Calculated properties

compound, space group, system, method, remark, result
AlCo, "Pm-3m, cubic", "free-standing 0.78 nm diameter [100] nanowire, 12-atom Al6Co6 repeat unit", r²SCAN on rescaled PBEsol geometries, this method missed its lab check on elements' work functions, work function 4.32 eV
"GaN, layered hexagonal, buckling suppressed by constraint, La dopant on 16.7% of cation sites", -, "ε_xx = ε_yy = +3% referred to the wurtzite phase's (0001) plane, one SQS realization, Ga40La8N48", HSE06 on r²SCAN+rVV10 geometries, not checked against measurements, "E_VBM − E_VBM(wurtzite film), aligned at the anions 0.14 eV; conduction band minimum relative to that of the wurtzite film, aligned at the anions 0.05 eV"
polar orthorhombic (Pca21) Hf0.5Zr0.5O2 with Ce on 6.25% of the cation sites, -, "(001) film at +2% biaxial strain, one quasi-random Hf15Zr15Ce2O64 cell, lowest unconstrained path found for polarization reversal in 32 formula units", r²SCAN, not checked against measurements; the path passes a structure below both polar states; its saddle is one of uniform reversal, "energy barrier to polarisation reversal, ΔE_b 9.4 meV per formula unit"
CdTe, F-43m, "intrinsic stacking fault on (111), in a short supercell", r²SCAN, -, expansion normal to the fault plane 0.015 Å